Calculated properties

We ran r2SCAN+rVV10 shifted to the HSE06 gap on SrCaTe2 [P4/mmm, No. 123] and found that its zero-frequency electronic refractive index is 2.38, its electronic dielectric constant is 5.67, its optical constant n at 589 nm is 2.56, its birefringence Δn at long wavelengths is 0.001, its birefringence Δn at 589 nm is 0.001 and its direct absorption edge (α = 1 μm⁻¹) is 3.19 eV.
When LiInPu2Cl8 [P2/m, No. 10] is calculated with r2SCAN+rVV10 shifted to the HSE06 gap, the zero-frequency electronic refractive index is 1.83, the electronic dielectric constant is 3.37, the optical constant n at 589 nm is 1.89, the birefringence Δn at long wavelengths is 0.067, the birefringence Δn at 589 nm is 0.056 and the direct absorption edge (α = 1 μm⁻¹) is 2.54 eV.
We ran r2SCAN+U shifted to the HSE06 gap on RaSrBiFeO6 [F-43m, No. 216] and found that its zero-frequency electronic refractive index is 2.38, its electronic dielectric constant is 5.67, its optical constant n at 589 nm is 2.76, its direct absorption edge (α = 1 μm⁻¹) is 2.13 eV, its calculated energy difference ΔE (absorption onset minus band gap) is 0.98 eV and its direct absorption edge (α = 10 μm⁻¹) is 2.55 eV.
When Sr7H12At2 [P-6, No. 174] is calculated with r2SCAN shifted to the HSE06 gap, the zero-frequency electronic refractive index is 2.03, the electronic dielectric constant is 4.12, the optical constant n at 589 nm is 2.11, the birefringence Δn at long wavelengths is 0.020, the birefringence Δn at 589 nm is 0.030 and the Abbe number Vd is 19.
We ran r2SCAN shifted to the HSE06 gap + SOC on Fr3KF4 [Cmmm, No. 65] and found that its zero-frequency electronic refractive index is 1.56, its electronic dielectric constant is 2.44, its optical constant n at 589 nm is 1.58, its birefringence Δn at long wavelengths is 0.004, its birefringence Δn at 589 nm is 0.004 and its Abbe number Vd is 65.
We ran r2SCAN shifted to the HSE06 gap on DyTm2N3 [P-3m1, No. 164] and found that its zero-frequency electronic refractive index is 2.97, its electronic dielectric constant is 8.83, its optical constant n at 589 nm is 3.01, its birefringence Δn at long wavelengths is 0.003, its birefringence Δn at 589 nm is 0.002 and its direct absorption edge (α = 1 μm⁻¹) is 1.45 eV.
When Na2Li2RhO4 [C2/m, No. 12] is calculated with r2SCAN shifted to the HSE06 gap, the zero-frequency electronic refractive index is 2.20, the electronic dielectric constant is 4.82, the optical constant n at 589 nm is 1.97, the birefringence Δn at long wavelengths is 0.500, the birefringence Δn at 589 nm is 0.392 and the direct absorption edge (α = 1 μm⁻¹) is 1.73 eV.
We ran r2SCAN shifted to the HSE06 gap on Sm2DyYN4 [P2/m, No. 10] and found that its zero-frequency electronic refractive index is 3.25, its electronic dielectric constant is 10.5, its optical constant n at 589 nm is 2.83, its birefringence Δn at long wavelengths is 0.017, its birefringence Δn at 589 nm is 0.012 and its direct absorption edge (α = 1 μm⁻¹) is 1.01 eV.